DFT results

r2SCAN meta-GGA run on Y₂RuRhAl (Imm2, #44), Ru-99 Mossbauer data finished: Ru Mössbauer shift δ (w.r.t. Ru metal) = 0.00 mm/s, ruthenium nuclear quadrupole coupling e²Qq = -1.13 mm/s, electric field gradient Vzz at Ru = -14.6 ×10²¹ V/m², η of the EFG at Ru = 0.39
r2SCAN+rVV10 run on C₂₈H₂₀Cl₂F₁₀P₂Pt (P1̄, #2) finished: calculated direct band gap = 2.96 eV, calculated band gap with SOC = 2.85 eV
r2SCAN meta-GGA run on Ti4CrIn3 (P4/mmm) finished: worst-axis ρ0λ = 49.2 ×10⁻¹⁶ Ω m², spin polarization P of the electric current = 13 %
r2SCAN+rVV10 shifted to the HSE06 gap run on C₉H₁₃NO₆S (P2₁, #4) finished: refractive index extrapolated to infinite wavelength = 1.67, electronic contribution to the dielectric constant = 2.79, optical constant n at 589 nm = 1.70, long-wavelength refractive-index anisotropy = 0.191, birefringence value (Δn) at λ = 589 nm = 0.216, Abbe number (νd) = 32
r2SCAN meta-GGA run on Sr3Ca3Ag4 (Amm2) finished: Bader partial charge averaged over Sr sites = 1.24 e, Bader partial charge averaged over Ca sites = 0.93 e, Bader partial charge averaged over Ag sites = -1.63 e
r2SCAN+rVV10 run on PuOCl₂ (Immm, #71) finished: dNN(Pu–O) = 2.05 Å, dNN(Pu–Cl) = 2.72 Å
r2SCAN+rVV10 run on C₇H₅ClN₂O₂ (P1̄, #2) finished: number of 2p electrons per nitrogen atom in filled states = 3.5, centre of gravity of the occupied N 2p states with respect to the top of the valence band = -5.00 eV, number of 3p electrons per chlorine atom in filled states = 5.0, centre of gravity of the occupied Cl 3p states with respect to the top of the valence band = -3.75 eV
r2SCAN meta-GGA run on Sc2MnFe3 (P63/mmc) finished: worst-axis ρ0λ = 36.9 ×10⁻¹⁶ Ω m²
r2SCAN+U run on α-AgNpO₂(SeO₃) finished: E_form = -1.83 eV per atom
r2SCAN meta-GGA run on Nb2BP (P63/mmc) finished: E_form = -0.94 eV per atom
r2SCAN meta-GGA run on YCuZnGe₂ (I4̄m2, #119) finished: number of 4d electrons per yttrium atom in filled states = 2.3, occupied Y 4d band centre relative to EF = -3.14 eV, number of 3d electrons per copper atom in filled states = 9.7, occupied Cu 3d band centre relative to EF = -3.89 eV, number of 3d electrons per zinc atom in filled states = 9.9, occupied Zn 3d band centre relative to EF = -8.39 eV
r2SCAN meta-GGA run on BaCa2Ag2 (Cmc21) finished: spectral width of the indefinite-permittivity range = 0.00 eV, average interband ε₂ between 800 and 2500 nm = 37
r2SCAN+rVV10 run on C₈H₂₄Cl₂N₂O (C2/c, #15) finished: C44 = 4.6 GPa, C55 = 11.3 GPa, C66 = 3.5 GPa, C15 = 3.4 GPa, C25 = 2.5 GPa, C35 = 6.3 GPa
r2SCAN meta-GGA run on Ce2Sc2Si2O (I4/mmm) finished: number of 3p electrons per silicon atom in filled states = 3.2, occupied Si 3p band centre relative to EF = -2.11 eV, number of 2p electrons per oxygen atom in filled states = 4.9, occupied O 2p band centre relative to EF = -6.29 eV
r2SCAN meta-GGA run on ScPdAg₂ (F4̄3m, #216) finished: average QTAIM atomic volume of Sc = 10.9 Å³, average QTAIM atomic volume of Pd = 21.1 Å³, average QTAIM atomic volume of Ag = 19.0 Å³
r2SCAN meta-GGA run on TiPd5Al4 (P4/mmm) finished: E_form = -0.83 eV per atom
r2SCAN meta-GGA run on IrAl4Ge (I41/amd) (remark: metallic, and in good metals electrons carry most of the heat) finished: carrier thermal conductivity at 300 K according to the Wiedemann–Franz law = 43 W m⁻¹ K⁻¹, K/G = 1.93, speed of longitudinal sound waves = 5.65 km s⁻¹, sound velocity vT (shear mode) = 3.13 km s⁻¹, average acoustic velocity = 3.48 km s⁻¹, Debye temperature TD = 398 K, amorphous limit of the lattice thermal conductivity = 0.98 W m⁻¹ K⁻¹
HSE06 hybrid DFT run on CePdSb2 (P4/nmm) finished: calculated band-gap energy = 0.00 eV
r2SCAN meta-GGA run on LaRhPtGa₂ (P4/nmm, #129) finished: electric field gradient Vzz at La = 1.21 ×10²¹ V/m², η of the EFG at La = 0.00, magnitude of CQ(La) = 6.01 MHz, highest-frequency La NQR line = 1.29 MHz, electric field gradient Vzz at Rh = 9.39 ×10²¹ V/m², η of the EFG at Rh = 0.00
r2SCAN+rVV10 run on W₃Te₂Se₄ (P3m1, #156) finished: E_form = -0.40 eV per atom
r2SCAN meta-GGA run on NaLa(SeO4)2 (P-1) finished: electron effective mass m* = 0.65 m_0
r2SCAN meta-GGA run on Y₃PdAl₃Sn₂ (P6̄2m, #189) finished: Bader partial charge averaged over Y sites = 1.57 e, Bader partial charge averaged over Pd sites = -2.56 e, Bader partial charge averaged over Al sites = 0.61 e, Bader partial charge averaged over Sn sites = -2.00 e
r2SCAN+U+rVV10 run on NiI₂F₂ (Cmmm, #65) finished: electric field gradient Vzz at Ni = -11.7 ×10²¹ V/m², η of the EFG at Ni = 0.01, magnitude of CQ(Ni) = 45.9 MHz, highest-frequency Ni NQR line = 22.9 MHz, electric field gradient Vzz at I = 69.9 ×10²¹ V/m², η of the EFG at I = 0.07
r2SCAN meta-GGA run on Sc₃TiGa₄ (Pmma, #51) finished: on-site magnetic moment m_Ti = 1.13 Bohr magnetons